First-principles data

At the r2SCAN level, Sc4Co3NiIn2 (Amm2) shows a crystal density of 6.20 g/cm³, an energy relative to the most stable decomposition products of 102 meV per atom, an energy of cohesion of 4.32 eV per atom and a DOS at EF of 0.62 per eV per atom.